Calculations on the (101) surface plane of In2BiAs (I-42d) (Bi-terminated, with In beneath) with r2SCAN+rVV10 yield a vacuum work function of 4.4 eV.
With DFT-r2SCAN, we obtain for the (100) surface plane of CePdSb2 (P4/nmm) (CePdSb2-terminated, with CePdSb2 beneath) a vacuum work function of 3.9 eV.
Calculations on the (010) surface plane of Sr2Pd2Al (Fdd2) (terminated by half a plane of Al, with Sr beneath) with DFT-r2SCAN yield a vacuum work function of 2.7 eV.
With DFT-r2SCAN, we obtain for the (101) surface plane of Sc2Pt (Pnma) (Pt-terminated, with Sc beneath) a vacuum work function of 3.5 eV.
With DFT-r2SCAN, we obtain for the (0001) surface plane of Ti5Si (R32) (Ti-terminated, with Si beneath) a vacuum work function of 4.1 eV.
With r2SCAN+rVV10, we obtain for the (101) surface plane of CdIn2SnAs4 (I-42m) (As-terminated, with In, As and Sn beneath) a vacuum work function of 5.0 eV.
With DFT-r2SCAN, we obtain for the (101) surface plane of YAu2 (I4/mmm) (Au-terminated, with Y beneath) a vacuum work function of 4.5 eV.
With DFT-r2SCAN, we obtain for the (001) surface plane of Sr2Ca3Ag2 (C2/m) (Ca-terminated, with Ag beneath) a vacuum work function of 2.7 eV.
Calculations on the (001) surface plane of Co2GaAl (P4/mmm) (terminated by half a plane of GaAl, with 2 Co beneath) with DFT-r2SCAN yield a vacuum work function of 4.4 eV.
Calculations on the (100) surface plane of Ag3TiSe4 (P-43m) (terminated by half a plane of Ag, with 2 Se beneath) with r2SCAN+rVV10 yield a vacuum work function of 5.1 eV.
With DFT-r2SCAN, we obtain for the (101) surface plane of PdGa5 (I4/mcm) (terminated by half a plane of Ga, with Ga beneath) a vacuum work function of 4.2 eV.
Calculations on the (110) surface plane of ScFe4Al8 (I4/mmm) (terminated by 2 Fe, with 2 Al beneath) with DFT-r2SCAN yield a vacuum work function of 4.1 eV.